First-principles data

Within r2SCAN+rVV10, SiC2N4 (space group Pn-3m) is found to have a V/N of 20.9 A^3/atom.

Within HSE06, CdIn2O4 (space group No. 160) is found to have a theoretical smallest direct gap of 1.916 eV, a Hill-averaged shear modulus GH of 50.49 GPa, a modulus of elasticity (Hill average) of 136.0 GPa, a C11 of 228.9 GPa, a C12 of 114.1 GPa and a C13 of 103.8 GPa.

Within HSE12s, PbSn4O9 (space group C2) is found to have an average electron effective mass of 1.38 mₑ.

Within PBEsol, NiAl4 (space group No. 87) (-2.4% biaxial strain in the (001) plane) is found to have a density of states within about 0.2 eV of the Fermi energy of 0.417 states/eV per atom, a strain energy of 10.93 meV atom⁻¹ and a direction-averaged in-plane stress σip (positive for tension) of -5.391 GPa.

Within r2SCAN, a sheet of WSnSeS3 (on the lattice of WReSeS3) (remark: doubtful) is found to have a vacuum work function of 5.54 eV.

C12H24N2Te2 (space group No. 2) was studied in rVV10, where its average electron effective mass equals 2.79 mₑ.

Within PET-OMat-S (machine-learned potential), KTl2TaSe4 (space group No. 121) (remark: without LO-TO splitting) is found to have a highest optical phonon frequency at Γ of 263 1/cm.

Ge2S3H2 (space group R-3) (+0.75% biaxial strain in the (0001) plane) was studied in GW (G0W0 from r2SCAN), where its theoretical smallest direct gap equals 4.748 eV.